Calculated properties

With DFT (r2SCAN), we obtain for NiMnO2(OH) (Cmc21) a maximum atomic magnetic moment μ_max of 3.19 μ_B, a net magnetization of 0.00 T and an energy by which FM order is favored over the best competing order of -75 meV per magnetic atom.
With hybrid DFT (HSE06), we obtain for Ca2TiO4 (Pbam) a calculated bandgap energy of 4.3 eV.
With hybrid DFT (HSE06), we obtain for Be4WO7 (F-43m) a calculated bandgap energy of 4.1 eV.
Calculations on zinc(II) oxalate (P21/c) with DFT (r2SCAN) yield a V/N of 10 Å³ per atom.
With DFT (r2SCAN), we obtain for 1T-RhTe2 (P-3m1) a root mean square Fermi velocity of 7.09 10⁵ m/s, an ω_p (E ∥ a) of 5.82 eV, a Drude plasma frequency for E ∥ b of 5.82 eV, a plasma frequency along the c axis of 4.41 eV and a r2SCAN mean in-plane plasma frequency ω_p,∥ of 5.82 eV.
Calculations on Bi5S7 (C2/m) with r2SCAN+rVV10 yield a transparency bandwidth above the lowest plasmon energy of 0.00 eV, a bandwidth of hyperbolic dispersion of 0.00 eV, a CIELAB chroma C*_ab of 7, a lightness index L* of 71, a color coordinate a* of -1 and a b* color value (+ yellow, − blue) of -7.
Calculations on Zn5SeS4 (I-4) (pair: S Se) with PET-MAD, in a cluster expansion on structures that the potential relaxed and DFT didn't yield an order–disorder transition temperature from an MLIP-based cluster expansion of 40 K, an onset temperature of the fully disordered phase (ML-potential cluster expansion) of 40 K, a proportion of antisites at 1000 K predicted by a cluster expansion of machine learning interatomic potential energies of 80 % and an ordering energy ΔE_ord (CE trained on ML potential energies) of 1 meV atom⁻¹.
Calculations on the (010) facet of KSbSe2 (P-1) with r2SCAN+rVV10 yield an ionization potential of 4.6 eV.
Calculations on ZnAl2GeN4 (I-42m) with HSEsol (remark: without LO-TO splitting) yield a highest phonon wavenumber at q = 0 (without LO–TO splitting) of 773 1/cm.
With perturbation theory (r2SCAN), we obtain for Al4SiC4 (P63mc) an ε_∞ (AMSET input) of 7.1.
Calculations on ThSbSe (P4/nmm) with r2SCAN+rVV10 yield an incompressibility of 87 GPa.
With DFT (r2SCAN), we obtain for ZrPd2P2 (I4/mmm) a V/N of 15 Å³ per atom.